PBEsol + non-self-consistent spin-orbit coupling on rescaled r²SCAN geometries predicts that RhSi (rhodium monosilicide) (P213) (remark: not checked against measurements) has a ballistic conductance per cross-sectional area of the bulk crystal for [100] transport at 300 K of 0.0955 ×10¹⁵ S/m².
DFT-PBEsol predicts that wurtzite Al0.67Sc0.33N with Ga on 16.7% of the cation sites ((0001) film at +1% biaxial strain, one quasi-random Al24Sc16Ga8N48 cell) (remark: not checked against measurements) has a static dielectric constant perpendicular to c at fixed strain of 10.46 and a static k value along c at fixed strain of 14.95.